DFT results

YSc4In15 [P4/mmm] | r2SCAN | unscreened free-electron (Drude) plasma energy 5.68 eV | energy of the lowest plasmon mode 12.19 eV | localised surface plasmon Q factor (−ε_1/ε_2) for 633 nm light 0.59 | absorptance averaged over the solar spectrum in the opaque limit 31 % | visible transmittance T_vis at a film thickness of 10 nm 18 % | energy width ΔE of the hyperbolic window 0.00 eV